Computed values

| compound | space group | case | method | remark | result |
|---|---|---|---|---|---|
| amorphous InGaZnO4 with a surface OH density of 6.9 nm⁻² | - | band of the O-H stretch of OH bonded to Ga (one mode per cell) at the reacting site before the step O-H* + WF6 → O-WF5* + HF, cell area 1.2 nm² | r2SCAN+rVV10 | not checked against measurements; one small patch, and a learned potential made the glass | infrared intensity (per cell, field normal to the surface) 7.9 km/mol |
| S in place of one Ti atom 1.3 Å below the Si-terminated C49-TiSi2(021) surface | - | axes a < c < b, S relaxes off the site | rev-vdW-DF2 | this method missed its lab check on pure metals; the real surface would probably be partly covered by its own adatoms; metastable, as the impurity lies lower away from the site | substitution energy (S taken from gaseous H2S minus H2, Ti returned to solid Ti) 1.97 eV |
| α-Al2O3 | - | O vacancy complexed with Zn on the Al site, charge 0, spin 1/2, about C1 symmetry, nucleus: O with 3 Al at 1.80 to 1.94 Å and 1 Zn at 2.17 Å, 2.17 Å from the atom with the most spin | DD-PBE0 on HSE06 geometries | - | isotropic ¹⁷O hyperfine coupling a -23.9 MHz; axial ¹⁷O hyperfine coupling b (A∥ = a + 2b) -5.07 MHz; net spin on the atom (in its Voronoi cell) 0.030 electrons |
| Cl on O's site in amorphous In-Ga-Zn oxide (In:Ga:Zn = 5:1:6) | - | at an O site originally bonded to Zn at 1.94 Å, Zn at 1.97 Å, Zn at 2.03 Å, In at 2.10 Å | DD-PBE0 | a learned potential made the glass; not checked against measurements; one site in one model; includes a lasting rearrangement of the glass | Fermi level, counted upwards from the conduction band minimum, at which the ion takes two electrons and parts into a neutral O vacancy and a distant ion (charge +1) 0.75 eV |
| reaction Ru(dmbd)(CO)3* → Ru(CH3C(CH2)C(CH2)CH2)(CO)3* + H* on Ru(10-15) precovered with 1.2 dmbd per nm² | - | 1.69 nm² cell, dmbd: 2,3-dimethylbutadiene | RPBE//rev-vdW-DF2 | the clean surface was searched harder than the layer; it binds differently on the clean surface | energy of the transition state less that on the clean surface, both relative to the gas 1.48 eV |
| aqueous process yielding P(O)(OH)2(OGeF2(OH)) + SiH3(OH) from H3PO4 + GeF2(OH)(OSiH3) | - | 1 M undissociated species in pure water, implicit solvent only | ωB97M-V/SMD//B3LYP-D4 | checked against only a few measurements | Gibbs energy of reaction at 25 °C 15.4 kJ/mol; electronic energy of reaction 12.1 kJ/mol |
| a free-standing (101) film of 6 cation layers cut from anatase (I41/amd) TiO2 | - | 2×1 cell, bare, doped with 1 Ta for Ti and 1 N for O per 39 Å² cell, dopants in the outermost cation layer | LDA on r2SCAN+rVV10 geometries | the same calculation in r2SCAN+rVV10 missed its lab check | segregation energy from the film's middle (negative if favorable) -0.325 eV per Ta |
| CH3CHI adsorbed on Pt(111) | - | - | rev-vdW-DF2 | - | net Bader charge on the adsorbate 0.30 e; work function change on adsorption (one adsorbate per 1.29 nm²) -0.94 eV; highest harmonic wavenumber of the adsorbate 2996 cm-1 |
| O vacancy with added N near the amorphous La2O3/amorphous HfO2 interface | - | within non-crystalline HfO2, 0.5 Å from interface no. 1 | hybrid DFT (HSE06) | one site in one model; includes a wider rearrangement of the stack; this method missed its lab check | transition level above valence band of amorphous La2O3 (+5/+4) 1.26 eV; transition level above valence band of amorphous La2O3 (+4/+3) 1.76 eV; transition level above valence band of amorphous La2O3 (+4/-1) 1.79 eV; transition level above valence band of amorphous La2O3 (+3/+1) 1.79 eV; transition level above valence band of amorphous La2O3 (+1/-1) 1.80 eV |
| monoclinic HfO2 | P21/c | B at an interstitial site | DFT (r2SCAN) | - | Bader charge of the B atom (defect charge -3) -0.72 e |
| amorphous In-Ga-Zn oxide (In:Ga:Zn = 10:1:1) | - | O atom (bonded to 4 In at 2.05 to 2.28 Å), defect-free, quenched sample 7 | r2SCAN with semicore states | such values missed their lab check; a learned potential made the glass | quadrupole coupling C_Q of ¹⁷O -3.16 MHz |
| amorphous GeS2 | - | one CH4 molecule, at one cell's bottleneck, centred 2.28 Å from the nearest atom of the undisturbed glass, closest contact H to S 2.67 Å, at the transition state | r2SCAN+rVV10 | a learned potential made the glass; what the saddle joins is unconfirmed; the barrier is only a lower bound for its path; one of the path's saddles is unconfirmed, so the barrier may be too low | harmonic wavenumber of the guest with the glass held still (7th highest mode) 1320 cm-1; harmonic wavenumber of the guest with the glass held still (8th highest mode) 1310 cm-1; harmonic wavenumber of the guest with the glass held still (9th highest mode) 1300 cm-1; harmonic wavenumber of the guest with the glass held still (10th highest mode) 340 cm-1; harmonic wavenumber of the guest with the glass held still (11th highest mode) 320 cm-1; harmonic wavenumber of the guest with the glass held still (12th highest mode) 230 cm-1 |
| antiparallel heterostructure with MgCl2 as the upper layer and GaS as the lower layer, going from AbbA BaC to AbbA CbA stacking by sliding | - | registry given bottom first, anions in caps, strained to a shared lattice constant a | r2SCAN+rVV10 | not checked against measurements | lattice constant 3.588 Å; biaxial strain of the GaS layer 0.32 %; biaxial strain of the MgCl2 layer -0.69 %; change in the electrostatic potential step (vacuum above minus below) 17.0 mV; switchable 2D polarization (half the magnitude of the change in the vertical dipole per area) 0.075 pC/m; interlayer binding energy (in AbbA BaC stacking) 12.80 meV/Å² |
| HCl-modified α-MoO3(010) (10.8 molecules/nm² adsorbed on the bare surface) | - | 1.29 nm² surface cell | r2SCAN+rVV10 | a rebuilt layer, which a real surface needn't reach; from a provisional projection; the slab may be too thin | mean ICOHP of the intact back bonds to O before the modification (lifted surface Mo bonded to 3 Cl of the added atoms) -4.88 eV; mean ICOHP of the intact back bonds to O after the modification (lifted surface Mo bonded to 3 Cl of the added atoms) -5.16 eV |
| reactant complex of the gas-phase ligand exchange Sb(N(CH3)2)3 + Zn(C2H5)2 → Sb(N(CH3)2)2(C2H5) + Zn(N(CH3)2)(C2H5) | - | singlet state | r2SCAN-D4//ωB97X-D3(BJ) | not checked against measurements | enthalpy at 298 K relative to the separated reactants -51.9 kJ/mol |
| wurtzite-structure GaN with 25% of its cation sites occupied by Nd | - | unstressed, one Ga36Nd12N48 SQS, uniform polarity inversion across the flat-layer hexagonal state | DFT-PBEsol | not checked against measurements | switching barrier 333.6 meV per formula unit; energy of the reversed state relative to the start, with the dopants left in place 11.4 meV per formula unit; spontaneous polarization (half the charge switched along c) 112.9 μC/cm² |
| a shorted capacitor of wurtzite Zn0.67Mg0.33O (0001) between N-ended MoN(0001) electrodes | - | 8 cation planes thick, ordered alloy with zigzag chains of the rarer cation, NiAs-type MoN strained to fit the film, abrupt single-domain model | LDA on r2SCAN+rVV10 geometries | the same calculation in r2SCAN+rVV10 missed its lab check; an electrode reconstructed; carriers spilled into the film in r2SCAN+rVV10, so barriers and fields reflect a pinned band edge, not the interface; includes any change in the interface's bonding | change in the electron barrier on polarization switching (pointing away from the electrode minus toward it) 0.54 eV |
| Ge4Se3S | P-1 | W on Ge's site, an ordered alloy, on the 2i site with 1 S + 2 Se neighbours at a mean 2.53 Å | hybrid DFT (HSE06) | - | distance from the W atom to its nearest neighbour, S (charge -2) 2.46 Å; displacement of the W atom from the lattice site (charge -2) 0.85 Å |
| TS of the protolysis RuF5(g) + HN(CH3)2(g) → Ru(N(CH3)2)F4(g) + HF(g) | - | on the doublet surface | ωB97X-D3(BJ) | spin-contaminated | Ru-F distance (breaking bond) 2.14 Å; Ru-F Mayer bond order (breaking bond) 0.41; H-N distance (breaking bond) 1.46 Å; H-N Mayer bond order (breaking bond) 0.26; Ru-N distance (forming bond) 1.97 Å; Ru-N Mayer bond order (forming bond) 0.86 |
| wurtzite-structure ZnS with 25% of its cation sites occupied by Cd | - | fully relaxed Zn36Cd12S48 supercell, one special quasi-random structure | HSE06 on r2SCAN+rVV10 geometries | this method missed its lab check | theoretical band gap (counting any defect levels) 3.05 eV |
| (111) face of bare palladium | - | ordered monolayer of the phosphonic acid C8H19O3P (R-PO(OH)2 → RPO3H* + ½ H2, R = octyl) | BEEF-vdW on rev-vdW-DF2 geometries | not checked against measurements; r2SCAN+rVV10's magnetism here may be an artefact; a small difference, which magnifies errors | reaction energy per added molecule (on going from 4.36 to 5.09 per nm², negative if favourable) 1.4 eV |
| alpha-quartz SiO2 | P3221 | As on Si's site next to C on O's site, net spin 1 μB at charge +2 and 0 μB at charge +1 | HISS | it has rearranged away from the named sites; the same atoms are lower as another defect; such barriers missed their lab check, and real ones can be far lower | classical capture barrier from the configuration-coordinate curves (hole capture at charge +1) 0.01 eV; Marcus capture barrier (hole capture at charge +1) 0.00 eV |
| ZrO2/SiO2 gate stack on Si(001) | - | Si atom (bonded to 4 Si at 2.35 Å; 2.7 Å from the defect's centre; 7.1 Å into the Si from the Si/SiO2 interface at the channel's lower face) at interstitial H (charge -1; 7.4 Å into the Si from the Si/SiO2 interface at the channel's lower face) in a stack | r2SCAN ΔSCF on HSE06 geometries | atoms' shifts narrowly missed their lab check; one small model of the interface; the frozen core made Si's shifts 12% too large in test molecules | core-level Si 2p binding-energy shift (relative to the mean line inside the Si without the defect) -0.43 eV |
| bare ZnS(110) (zinc-blende phase) | - | etch step *ZnF + HF(g) → *ZnF-F + H (on 1 S) (HF splitting its H-F bond; once the site has reacted with 1 HF), 1.22 nm² surface cell | r2SCAN+rVV10 | - | length of the new Zn-F bond in the product 1.82 Å |